DFT results

compound & symmetry & theory & result \\
\hline
C$_{14}$H$_{12}$ClCuN$_{2}$O$_{4}$ & No. 15 & r2SCAN+rVV10 shifted to the HSE06 gap & real part of the refractive index at 589 nm with the electric field 23° off the a axis 1.60; refractive index n along [010] at λ = 589 nm 1.95; principal refractive index at 589 nm (axis inclined 38° to c) 2.14 \\
VK$_{2}$As$_{2}$ & No. 72 & r2SCAN+rVV10 shifted to the HSE06 gap & refractive index at 589 nm for light polarized along a 2.59; refractive index n along [010] at λ = 589 nm 2.53; index of refraction along c at a wavelength of 589 nm 3.46 \\
AmBaKO$_{4}$ & No. 107 & r2SCAN shifted to the HSE06 gap & n(E ⊥ c) at 589 nm 2.02; index of refraction along c at a wavelength of 589 nm 2.13 \\
C2H2O4 & Pbca & r2SCAN+rVV10 shifted to the HSE06 gap & refractive index at 589 nm for light polarized along a 1.64; refractive index n along [010] at λ = 589 nm 1.72; index of refraction along c at a wavelength of 589 nm 1.56 \\
Li3Ce2USe6 & C2/m & r2SCAN shifted to the HSE06 gap & refractive index n along [010] at λ = 589 nm 2.40; real part of the refractive index at 589 nm with the electric field 3° off the a axis 2.43; 589 nm index of refraction with vibration direction nearly normal to (001) 2.48 \\
ThGeS$_{4}$ & No. 141 & r2SCAN+rVV10 shifted to the HSE06 gap & n(E ⊥ c) at 589 nm 2.59; index of refraction along c at a wavelength of 589 nm 3.05 \\
Tb$_{2}$CeCs$_{2}$Se$_{6}$ & No. 12 & r2SCAN+rVV10 shifted to the HSE06 gap & index of refraction at 589 nm for light polarized perpendicular to the ab-plane 2.28; refractive index at 589 nm for light polarized along a 2.70; refractive index n along [010] at λ = 589 nm 2.71 \\
GaVF4 & C2/c & r2SCAN+U shifted to the HSE06 gap & principal refractive index at 589 nm (axis inclined 41° to c) 1.88; refractive index n along [010] at λ = 589 nm 1.93; real part of the refractive index at 589 nm with the electric field 25° off the a axis 2.00 \\
AuYCaS$_{3}$ & No. 63 & r2SCAN shifted to the HSE06 gap & refractive index at 589 nm for light polarized along a 2.80; refractive index n along [010] at λ = 589 nm 2.80; index of refraction along c at a wavelength of 589 nm 2.82 \\
Ti$_{4}$InTe$_{8}$ & No. 160 & r2SCAN+rVV10 shifted to the HSE06 gap & n(E ⊥ c) at 589 nm 3.48; index of refraction along c at a wavelength of 589 nm 3.42 \\
TbBr$_{2}$Cl & No. 12 & r2SCAN+rVV10 shifted to the HSE06 gap & principal refractive index at 589 nm (axis inclined 40° to c) 1.83; refractive index n along [010] at λ = 589 nm 1.86; real part of the refractive index at 589 nm with the electric field 20° off the a axis 1.89 \\
Cs2K3H5 & C2/m & r2SCAN+rVV10 shifted to the HSE06 gap & 589 nm index of refraction with vibration direction nearly normal to (001) 1.69; real part of the refractive index at 589 nm with the electric field 3° off the a axis 1.69; refractive index n along [010] at λ = 589 nm 1.70 \\
Na5YW4O16 & I41/a & r2SCAN shifted to the HSE06 gap & n(E ⊥ c) at 589 nm 1.86; index of refraction along c at a wavelength of 589 nm 1.87 \\
KNiH$_{9}$C$_{2}$O$_{10}$ & No. 2 & r2SCAN+U shifted to the HSE06 gap & index of refraction at 56° to the b-axis for a wavelength of 589 nm 1.47; real part of the refractive index at 589 nm with the electric field 29° off the a axis 1.59; index of refraction at 37° to the b-axis for a wavelength of 589 nm 1.62 \\
Ag$_{3}$Sm$_{2}$CsTe$_{5}$ & No. 63 & r2SCAN+rVV10 shifted to the HSE06 gap & refractive index at 589 nm for light polarized along a 3.68; refractive index n along [010] at λ = 589 nm 3.56; index of refraction along c at a wavelength of 589 nm 3.76 \\
MoInO$_{4}$ & No. 65 & r2SCAN+U shifted to the HSE06 gap & refractive index at 589 nm for light polarized along a 2.85; refractive index n along [010] at λ = 589 nm 2.27; index of refraction along c at a wavelength of 589 nm 2.67 \\